DFT results

vdW-DF-cx predicts that Ti substituting for Sc in ScGeBiTe4 (space group R3m) (1 in 4) has a net magnetic moment of the simulation cell (spin only) of 1 μB and a largest local magnetic moment (spin contribution) of 0.947 μB.